MACE-MPA-0 (machine-learned potential) gives Au4Ag5Sn3 (P3m1) a formation energy of -0.04 eV/atom.

r2SCAN meta-GGA predicts that ScCoGa5 (P4/mmm) (remark: doubtful: it includes the strain energy of another functional's geometry) has a formation energy of -0.45 eV/atom.